Simulation summary

formula	symmetry	functional	remark	result
Cs2TlBiBr6	P21/c	r2SCAN+rVV10	-	volume 40 Å³/atom
tolovkite (IrSbS)	P213	r²SCAN	-	low-frequency dielectric constant 19
(NO2)NO2Cl2F4	P1	the Bethe-Salpeter equation (on r2SCAN's bands)	-	BSE-calculated electron–hole binding energy of the lowest-lying spin-singlet exciton 3.049 eV; exciton singlet–triplet splitting 982.4 meV
Zn2SeBr2	Cmc21, orthorhombic	HSE06+D3	-	calculated energy band gap 3.3 eV
InYK2Cl6	Fm-3m, cubic	r2SCAN+rVV10	-	density 2.38 g/cm^3; energy above the lowest-energy combination of other phases 159 meV per atom; cohesive energy Ec 3.77 eV atom⁻¹
PrNdSb2	R-3m	r2SCAN+rVV10	4f levels left out	calculated energy band gap 0.0 eV
V2OBr4	C2/m, monoclinic	r2SCAN+rVV10, averaged at 300 K	-	average hole effective mass 6.26 m_e
CoLi2F4	Cmmm, orthorhombic	r2SCAN+U	-	volume 10 Å³/atom